Calculated properties

At the rev-vdW-DF2 level, the band of the bend of SiH bonded to Cl and two Si (mixed with the wag of SiH2 bonded to two Si; the lower in wavenumber of 2 such; one mode per cell) at the reacting site before the step Cl* + H* → HCl(g) (with both atoms from the first of two neighbouring top atoms that aren't dimerised (SiH-Cl and SiH-H); each site atom also has an outer H) on Si(001)-2×1 with all other surface sites capped by H (slab model with a cell area of 2.4 nm²) shows a harmonic normal-mode frequency of 619 cm^-1.

At the rev-vdW-DF2 level, the band of the Mo-Cl stretch of Cl bonded to Mo (mixed with the skeletal bend at Hf bonded to seven O; 2 modes per cell) at the reacting site after the step O-H* + MoO2Cl2 → O-MoO2Cl* + HCl on hydroxylated m-HfO$_{2}$($\bar{1}$11) with 2.3 terminal and 2.3 bridging OH groups per nm² (slab model with a cell area of 1.3 nm²) (remark: such values missed their lab check in r2SCAN+rVV10; the product may have lower forms; less sure, as it couples to atoms that were held) shows an intensity-weighted ⟨ν̃_harm⟩ of 404 cm^-1.

According to r²SCAN+rVV10, the band of the O-H stretch of OH bonded to Hf (the 3rd highest in wavenumber of 3 such; one mode per cell) at the reacting site before the step Hf-O-H* + ZrCl4 → Hf-O-ZrCl3* + HCl (earlier: HfCl4 binds at O-H and loses Cl as HCl, then H2O replaces the grafted group's Cl with OH, releasing HCl (three times)) on α-cristobalite SiO2(101) with 4.9 single silanols per nm² (1.6 nm² cell) (remark: such values missed their lab check in r2SCAN+rVV10) has a harmonic normal-mode frequency of 3807 cm^-1, a ν$_{anh}$ (Morse estimate) of 3623 cm^-1 and a ν̃_harm with H replaced by ²H of 2771 cm^-1.

At the HSE06 at r²SCAN's lattice level, C on N's site next to C on Si's site in beta-Si3N4 in P63/m (charge +2, C1 but nearly Cs symmetry, local vibrational mode: the highest of 3, shared by the defect's C and C) shows a mode frequency (harmonic) of 1371 cm^-1.